## gaseous Ti(OtBu)2, name: bis(tert-butoxo)titanium
ωB97X-D3(BJ) results
central atom–ligand distance d(Ti–O): 1.818 Å
O–Ti–O interatomic angle: 166 degrees

## gaseous Ti(OMe)4, name: tetramethoxotitanium
ωB97X-D3(BJ) results
central atom–ligand distance d(Ti–O): 1.796 Å
smallest O–Ti–O bond angle: 108 degrees
maximum bond angle θ(O-Ti-O): 111 degrees

## fifth transition state in the aqueous cleavage of the Ti-O bond of Ti(OH)3-OTi(OH)3 (a cluster model of TiO2) by H2PO4⁻, 3 further explicit waters, etchant at 1 mol/L, a path on which the metal first binds the new group; at this point: Ti-O breaks
B3LYP-D4/C-PCM results
Ti–O_LG distance (LG: leaving group): 2.997 Å
imaginary frequency (absolute value): 55 cm⁻¹

## aluminium (Al) (Fm-3m), Ti_Al + O_i defect complex, 108 atoms in the defect-free supercell
r²SCAN results
d(Ti–O) in the lowest-energy structure found: 4.33 Å

## second transition state in the aqueous cleavage of the Ti-O bond of Ti(OH)2F-OTi(OH)3 (a cluster model of TiO2) by H2O2 (keeping its O-O bond), 3 further explicit waters, etchant at 1 mol/L, a path on which the metal first binds the new group; at this point: H transfer
B3LYP-D4/C-PCM results
Ti–O_LG distance (LG: leaving group): 1.812 Å
imaginary frequency (absolute value): 494 cm⁻¹

## gaseous TiO⁺, doublet, cation of: titanium monoxide
ωB97X-D3(BJ) results
internuclear separation R(Ti–O): 1.555 Å

## first intermediate in the aqueous cleavage of the Ti-O bond of Ti(OH)3-OSi(OH)3 (a cluster model of a silicate of Ti) by HF2⁻, 3 further explicit waters, etchant at 1 mol/L, a path on which the metal first binds the new group; at this point: with the bond whole and a new group other than water on the metal
B3LYP-D4/C-PCM results
Ti–O_LG distance (LG: leaving group): 1.874 Å
Ti–F bond distance (new bond): 1.872 Å
entering group–reaction centre–leaving group bond angle: 96 degrees

## gaseous Ti(OiPr), name: isopropoxotitanium
ωB97X-D3(BJ) results
remark: a ground state's spin is unsure
internuclear separation R(Ti–O): 1.827 Å

## second intermediate in the aqueous cleavage of the Ti-O bond of Ti(OH)2F-OTi(OH)3 (a cluster model of TiO2) by F⁻, 3 further explicit waters, etchant at 1 mol/L, a path on which the metal first binds the new group; at this point: with the bond whole and a new group other than water on the metal
B3LYP-D4/C-PCM results
Ti–O_LG distance (LG: leaving group): 2.037 Å

## homogeneous gas-phase protolytic reaction between TiF<sub>4</sub> and CH<sub>3</sub>OH producing Ti(CH<sub>3</sub>O)F<sub>3</sub> and HF
ωB97X-D3(BJ) results
length of the newly formed Ti–O bond in the first product: 1.73 Å
first-product Mayer bond order for the newly created Ti–O bond: 1.05
first product's Hirshfeld charge on titanium: 0.78 e
length of the newly formed H–F bond in the second product: 0.93 Å
Mayer bond order (MBO) of the newly formed H–F bond in the second product: 0.97

## first intermediate in the aqueous cleavage of the Ti-O bond of Ti(OH)2F-OTi(OH)3 (a cluster model of TiO2) by HF with H3O⁺, 3 further explicit waters, etchant at 1 mol/L, its parts already together, a path on which the metal first binds the new group; at this point: with the bond whole and a new group other than water on the metal
B3LYP-D4/C-PCM results
Ti–O_LG distance (LG: leaving group): 1.765 Å

## TS1 structure for attack of HF on Ti(OH)<sub>2</sub>F-OTi(OH)<sub>3</sub> (a molecular model of TiO<sub>2</sub>) leading to Ti–O cleavage in water, 3 further explicit waters, etchant at 1 mol/L, a path on which the metal first binds the new group; at this point: Ti-F forms and H transfer
B3LYP-D4/C-PCM results
Ti–O_LG distance (LG: leaving group): 1.804 Å
imaginary frequency (absolute value): 72 cm⁻¹
Ti-F distance (forming bond): 2.839 Å
∠(forming bond, bond to LG): 75 degrees